DFT results

We ran HSE06+D3 on Sc8Se6Te3S3 (space group P2/m) and found that its energy of mixing from Sc4Se3Te3 and Sc4Se3S3 in the R-3m structure is 19.89 meV/atom.
We ran GGA-PBEsol on yttrium orthoniobate (space group I4₁/amd) and found that its formation energy is -3.18 eV per atom.
We ran mBEEF on a neutral sulfur vacancy (site 6 of 6) in Cd₄HgMgS₆ (space group Cm) (pure-element reservoirs, 36-atom supercell) (remark: doubtful: it includes the strain energy of another functional's geometry) and found that its formation energy is 2.86 eV.
When Ba₃In₂Pd₇(100) surface (space group C2/m) (14.0 Å slab) is calculated with AM05, the calculated band gap is 0.00 eV.